Computed values

Zr4CSb2As (P-3m1), (11-20) surface, 5.4 Å film by PET-OMAD-S (machine-learned potential) => surface energy 1.66 J/m2
rhombohedral intermetallic La$_2$Ru$_3$Ni (R$\bar{3}$m), Sr$_{\mathrm{La}}$ defect, 1-in-8 replacement by DFT (r2SCAN) => lattice constant a 5.291 Å, lattice constant c 13.53 Å, mean distance from the doped site to its 16 nearest neighbours 3.190 Å, change in volume per atom 0.201 %
hexagonal TiPo (P6$_3$/mmc), Hf$_{\mathrm{Ti}}$ defect, 25% Hf-doped by DFT-PBEsol => lattice constant a 3.717 Å, lattice constant c 7.705 Å, mean distance from the doped site to its 6 nearest neighbours 2.977 Å, change in volume per atom 2.217 %
BaTiNiAs2, (100) film, about 12 Å thick by HISS => theoretical band gap 0.63 eV
monoclinic tantalum niobium molybdenum phosphide (TaNbMoP$_3$) (Cm), neutral Vac$_{\mathrm{Mo}}$ defect, 36-atom host supercell by hybrid DFT (HSE06) => density of states within about 0.4 eV of the Fermi level 0.257 states/eV per atom
monoclinic yttrium bismuth oxide (YBiO$_4$) (C2/c), (010) surface plane, film 11.0 angstroms in thickness by MACE-MPA-0+D3(BJ) (machine-learned potential) => surface energy 1.44 J/m2
orthorhombic intermetallic Mg$_{14}$GaSn (Amm2), neutral Vac$_{\mathrm{Mg}}$ defect (site 5 of 7), pure-element reservoirs, 32-atom supercell by hybrid DFT (HSE06) (remark: doubtful: it includes the strain energy of another functional's geometry) => formation energy 0.66 eV
ScPdAg (I4mm) by hybrid DFT (HSE06) => density of states within about 0.4 eV of the Fermi level 0.446 states/eV per atom
orthorhombic TiGeO$_4$ (Pmc2$_1$), neutral Vac$_{\mathrm{Ti}}$ defect, pure-element reservoirs, 24-atom supercell by MACE-MPA-0 (machine-learned potential) (remark: doubtful: it relaxed to a cell whose proportions differ from the given one's by over 8%) => formation energy 13.00 eV
SrMg2Rh (Cmcm) by DFT-PBEsol => density of states within about 0.4 eV of the Fermi level 0.511 states/eV per atom
Zr3TaC2N2 (R-3m), neutral Ta vacancy, 32-atom cell, from the pure elements by r2SCAN+SOC (remark: doubtful: it includes the strain energy of another functional's geometry) => formation energy 5.90 eV
monoclinic VRbP$_2$S$_7$ (C2), neutral interstitial vanadium, 33-atom host supercell by r2SCANh => theoretical widest gap near the Fermi level 1.614 eV, theoretical gap between filled and empty levels 1.614 eV, net spin moment of the cell 5 μB, largest spin moment on one atom 1.824 μB
tetragonal NbFr$_2$SeBr$_5$ (I4mm) by DFT (r2SCAN) => theoretical band gap 1.59 eV
tetragonal intermetallic CrIr$_2$Rh (I$\bar{4}$m2), (100) surface plane, film 5.6 angstroms in thickness by DFT-PBEsol => work function 5.05 eV
monoclinic zirconium titanium tantalum nitride (Zr$_3$Ti$_2$TaN$_6$) (C2/m), P$_{\mathrm{N}}$ defect (site 2 of 2), 1-in-18 replacement by DFT-PBEsol => density of states within about 0.4 eV of the Fermi level 0.394 states/eV per atom
Y2Rh3Au (R-3m), neutral Y-on-Au antisite, 24-atom cell by v2-sregTM => density of states within about 0.4 eV of the Fermi level 0.772 states/eV per atom
ordered In$_{0.5}$Al$_{0.125}$Ga$_{0.375}$S$_{0.75}$Se$_{0.25}$, 2D sheet by DFT (LDA) => ionization energy 6.34 eV
monoclinic intermetallic Mo$_3$Al$_8$ (C2/m), Mn$_{\mathrm{Mo}}$ defect (12-fold site), 1-in-9 replacement by DFT (r2SCAN) => density of states within about 0.4 eV of the Fermi level 0.249 states/eV per atom, spin polarisation near the Fermi level -7.10 %, net spin moment of the cell 2.385 μB, largest spin moment on one atom 2.669 μB
tetragonal intermetallic WPd$_{12}$In$_3$ (P4/mmm), neutral Vac$_{\mathrm{Pd}}$ defect (site 5 of 5), pure-element reservoirs, 32-atom supercell by DFT (r2SCAN) => formation energy 1.17 eV
tetragonal strontium lead selenide (Sr$_4$PbSe$_5$) (I4/m), (100) surface plane, film 4.9 angstroms in thickness by PBEsol+D3 (remark: doubtful: it includes the strain energy of another functional's geometry) => surface energy 0.76 J/m2
Fe, thin film exposing the (0001) face, t ≈ 8 Å, outermost Fe atoms replaced with Ag by DFT (LDA) => density of states within about 0.2 eV of the Fermi level 0.951 states/eV per atom, spin polarisation near the Fermi level 26.90 %, largest spin moment on one atom 0.482 μB
LuCuAs2 (P4/nmm), (100) surface, 7.6 Å film by mBEEF => work function 4.30 eV
monoclinic Pd$_8$SbTe$_2$ (C2/m), (100) surface plane, film 7.1 angstroms in thickness by DFT-PBEsol => density of states within about 0.2 eV of the Fermi level 0.386 states/eV per atom
tetragonal intermetallic Pt$_3$Cu (P4/mmm), (110) surface plane, film 7.7 angstroms in thickness by r2SCAN+SOC => theoretical band gap 0.00 eV
cubic palladium nickel sulfide (PdNi$_4$S$_8$) (F$\bar{4}$3m), (001) surface plane, film 4.7 angstroms in thickness by DFT-PBEsol => surface energy 0.35 J/m2
orthorhombic cesium rubidium nickel chloride (CsRbNiCl$_5$) (Imm2) by PET-OMat-S (machine-learned potential) => shear modulus (Hill average) 4.53 GPa, Young's modulus (Hill average) 11.83 GPa, highest zone-centre vibration of the computed cell 339.6 cm⁻¹, energy of mixing from Cs2NiCl5 and Rb2NiCl5 in the I4mm structure 3.483 meV/atom, Poisson's ratio (Hill average) 0.306, longitudinal speed of sound in a polycrystal 2.378 km/s
Ba2Ca2As2O (I4/mmm) by DFT (r2SCAN) => theoretical widest gap near the Fermi level 0.837 eV, theoretical gap between filled and empty levels 0.837 eV
orthorhombic intermetallic Mg$_4$La$_2$PtAg (Amm2), (110) surface plane, film 3.9 angstroms in thickness by vdW-DF2 => density of states within about 0.2 eV of the Fermi level 0.914 states/eV per atom
orthorhombic intermetallic LaZn$_4$ (Cmcm), (110) surface plane, film 15.9 angstroms in thickness by HISS (remark: doubtful: it includes the strain energy of another functional's geometry) => surface energy 1.05 J/m2
Sc2CoIn (P4/mmm), (110) surface, 4.5 Å film by DFT (r2SCAN) => density of states within about 0.2 eV of the Fermi level 0.571 states/eV per atom, spin polarisation near the Fermi level 45.78 %, largest spin moment on one atom 1.418 μB
orthorhombic zinc vanadium aluminum oxide (ZnVAlO$_4$) (Imma), neutral vanadium-on-aluminum antisite defect, 28-atom host supercell by hybrid DFT (HSE06) => net spin moment of the cell 10 μB, largest spin moment on one atom 1.659 μB
Ag9Cu3Sn4 (Pm), Sb substituting for Sn (site 4 of 4), 1 in 8 by SCAN+rVV10 => density of states within about 0.4 eV of the Fermi level 0.271 states/eV per atom